Simulation summary

compound  symmetry  system  theory  remark  atomic spin population (Voronoi partitioning) [electrons]
zinc-blende SiGe  F-43m  interstitial H next to interstitial O, an ordered alloy, charge 0, spin 1/2, about Cs symmetry, nucleus: Si with 1 H at 1.52 Å, 1 O at 1.63 Å and 2 Ge at 2.35 Å, 3.13 Å from the atom with the most spin  r²SCAN on HSE06 geometries  this charge is never the stable one  0.038
baddeleyite (ZrO2)  -  Ti replacing Zr, charge +1, spin 1/2, about C1 symmetry, nucleus: Ti with 7 O at 1.86 to 2.29 Å, part of the defect, 2.07 Å from the atom with the most spin  r²SCAN on HSE06 geometries  a lower, rearranged state exists  -0.034
C  Fd-3m  O–vacancy pair, charge -1, spin 3/2, about Cs symmetry, nucleus: C with 4 C at 1.53 to 1.55 Å, 2.34 Å from the atom with the most spin, mean of 2 alike  r²SCAN on HSE06 geometries  the ground state is unsure  0.037
Si  -  substitutional Sn next to substitutional In, charge 0, spin 1/2, about C3v symmetry, nucleus: Sn with 3 Si at 2.52 Å and 1 In at 2.80 Å, part of the defect and with the most spin  PBEsol on HSE06 geometries  -  0.173
gallium nitride (GaN)  -  interstitial O atom, charge -1, spin 1/2, about Cs symmetry, nucleus: Ga with 4 N at 1.83 to 1.97 Å, 1.83 Å from the atom with the most spin  r²SCAN on HSE06 geometries  this charge is never the stable one  -0.004
β-Si3N4  P63/m  vacancy on the N sublattice next to Ge replacing Si, charge 0, spin 1/2, on the N site with 3 Si at a mean 1.73 Å, about Cs symmetry, nucleus: Si with 3 N at 1.72 to 1.74 Å, with the most spin  DD-PBE0 on HSE06 geometries  -  0.309
α-quartz SiO2  -  Cr replacing Si, charge -2, spin 2, about C2 symmetry, nucleus: Si with 4 O at 1.55 to 1.65 Å, 3.12 Å from the atom with the most spin, mean of 2 alike  PBEsol on HSE06 geometries  -  0.008
sapphire (Al2O3)  -  interstitial Cu atom, charge 0, spin 1/2, about C1 symmetry, nucleus: O with 4 Al at 1.84 to 2.10 Å and 1 Cu at 2.35 Å, 2.1 Å from the atom with the most spin  r²SCAN on HSE06 geometries  this charge is never the stable one  0.096